Simulation summary

short-circuited Mo(110)/Hf0.5Zr0.5O2(001)/Mo(110) capacitor with a polar Pca2_1 film, 8 cation planes thick, ordered alloy, bcc Mo strained to fit the film, abrupt single-domain model, polarization counted from cubic fluorite, with Ti in place of the metal of the electrode's first plane at its top interface, polarized toward the top interface, planes counted from the interface that the polarization points away from by r2SCAN+rVV10 (remark: not checked against measurements) → DOS at the Fermi level in cation layer 1 0.12 per eV per cation, DOS at the Fermi level in cation layer 2 0.0077 per eV per cation, DOS at the Fermi level in cation layer 3 0.00047 per eV per cation, DOS at the Fermi level in cation layer 4 0.00010 per eV per cation, DOS at the Fermi level in cation layer 5 0.00058 per eV per cation, DOS at the Fermi level in cation layer 6 0.0072 per eV per cation